Simulation summary

At the r2SCAN+rVV10 level, the CaSb2F8 (110) surface (C2/m) (terminated by F over F and Sb, from the bulk band edges) shows a CBM depth below vacuum of 1.51 eV.
At the hybrid DFT (HSE06) level, the La3SbSe6 (021) surface (Cmc21) (terminated by Se over Sb, from the bulk band edges) shows a CBM depth below vacuum of 3.64 eV.
According to DFT (r2SCAN), the (101) surface of Sr3Cu2Fe2O5S2 (I4/mmm) (ending in S over Cu, from the bulk band edges) has a CBM depth below vacuum of 2.57 eV.
According to r2SCAN+rVV10, the NaBr·2H2O (001) surface (P21/c) (terminated by H over H, O, H (out of BrHO), H, BrO (out of BrHO) and Na, from the bulk band edges) has a CBM depth below vacuum of 2.15 eV.
According to DFT (r2SCAN), the (001) surface of Mg2WO5 (Cmcm) (ending in Mg over O, from the bulk band edges) has a CBM depth below vacuum of 4.44 eV.
At the hybrid DFT (HSE06) level, the (011) surface of Ba3Sb2O6 (P-1) (ending in Sb over Ba, from the bulk band edges) shows a CBM depth below vacuum of 0.89 eV.
According to DFT (r2SCAN), the orthorhombic zinc tantalate (131) surface (terminated by 2 O over O and 2 O, from the bulk band edges) has a CBM depth below vacuum of 4.15 eV.
At the DFT (r2SCAN) level, the (001) surface of Bi2TeO6 (Cmce) (ending in half a plane of Bi2Te over O, from the bulk band edges) shows a CBM depth below vacuum of 3.44 eV.
At the r2SCAN+U+rVV10 level, the (20-1) surface of MnC2O4·2H2O (C2/c) (ending in 2 H over O, from the bulk band edges) shows a CBM depth below vacuum of 2.51 eV.
At the r2SCAN+rVV10 level, the titanium triselenide (100) surface (P21/m) (terminated by Se over Ti, from the bulk band edges) shows a CBM depth below vacuum of 4.58 eV.
According to r2SCAN+U, the (100) surface of Ni3Sb4O6F6 (I-43m) (ending in half a plane of O2F2 over 2 Sb, from the bulk band edges) has a CBM depth below vacuum of 3.64 eV.
According to hybrid DFT (HSE06), a (0001)-oriented surface of aluminum chromium oxide Al4Cr2O9 (P-3c1) (terminated by Cr over 3 O, from the bulk band edges) has a CBM depth below vacuum of 0.11 eV.
At the r2SCAN+rVV10 level, the C4H8Li2O8 (012) surface (P-1) (terminated by CHO2 over LiC2H3O, from the bulk band edges) shows a CBM depth below vacuum of 2.15 eV.
At the hybrid DFT (HSE06) level, a (101)-oriented surface of potassium hexabromoselenate(IV) (P4/mnc) (terminated by Br over KBr, from the bulk band edges) shows a CBM depth below vacuum of 4.29 eV.
According to r2SCAN+rVV10, the C28H22CuN8O6 (010) surface (P-1) (terminated by half a plane of H over H, from the bulk band edges) has a CBM depth below vacuum of 3.49 eV.
At the DFT (r2SCAN) level, the (001) surface of Ca4O(PO4)2 (P21) (ending in half a plane of Ca2O6 over O, from the bulk band edges) shows a CBM depth below vacuum of 0.62 eV.
According to DFT (r2SCAN), the calcium titanium oxide (010) surface (Cmcm) (terminated by Ca2O2 over O, from the bulk band edges) has a CBM depth below vacuum of 1.71 eV.
According to r2SCAN+rVV10, the Mg2Cd2TeSe3 (001) surface (C2) (terminated by half a plane of Cd over Se, from the bulk band edges) has a CBM depth below vacuum of 4.43 eV.
At the DFT (r2SCAN) level, a (100)-oriented surface of barium monoferrite (BaFe2S4) (I4/m) (terminated by S over S and BaFe2, from the bulk band edges) shows a CBM depth below vacuum of 4.68 eV.
According to r2SCAN+rVV10, the ordered Hf0.5Ti0.5S2 (100) surface (C2/m) (terminated by 2 S over HfTi, from the bulk band edges) has a CBM depth below vacuum of 5.82 eV.
According to hybrid DFT (HSE06), the ordered Ca2Ge0.5Si0.5 (01-15) surface (R-3m) (terminated by Ca over Si, from the bulk band edges) has a CBM depth below vacuum of 2.70 eV.
At the hybrid DFT (HSE06) level, the (20-1) surface of PdSiSe3 (C2/m) (ending in Se over Pd, from the bulk band edges) shows a CBM depth below vacuum of 4.29 eV.
At the hybrid DFT (HSE06) level, the (112) surface of K2Na(NH2)3 (P42/m) (ending in 2 H (out of NH4) over half a plane of K, NH2 (out of NH4) and N, from the bulk band edges) shows a CBM depth below vacuum of 0.88 eV.
According to r2SCAN+U, the calcium manganese diphosphate (010) surface (P-1) (terminated by 3 O over Ca, from the bulk band edges) has a CBM depth below vacuum of 2.01 eV.